Calculated properties

formula & symmetry & method & result \\
\hline
La8Ge5Bi & I-4, tetragonal & r2SCAN & nearest neighbours (La–Ge) 3.06 Å; nearest neighbours (La–Bi) 3.25 Å \\
francium rubidium platinum oxide (FrRb2PtO2) & Pnnm, orthorhombic & r2SCAN+rVV10 shifted to the HSE06 gap & calculated onset above band gap 0.07 eV; onset of direct absorption at 10 per μm 1.79 eV; direct absorption at 589 nm 0.44 per μm; efficiency of an ideal solar cell 0.5 μm thick by direct absorption 10.4 % \\
C8H8HgN4S2 & Fdd2, orthorhombic & r2SCAN+rVV10 & shear modulus 5.2 GPa; Young's modulus 14.0 GPa; Poisson ratio 0.35; density 2.57 g/cm³; hydrostatic bulk modulus 15.4 GPa; universal anisotropy index 2.3 \\
C10H6F4I2N2S & P-1, triclinic & r2SCAN+rVV10 & mean Bader basin volume (C) 9.2 Å³; mean Bader basin volume (H) 5.6 Å³; mean Bader basin volume (N) 12.4 Å³; mean Bader basin volume (S) 30.6 Å³; mean Bader basin volume (I) 42.1 Å³; mean Bader basin volume (F) 15.5 Å³ \\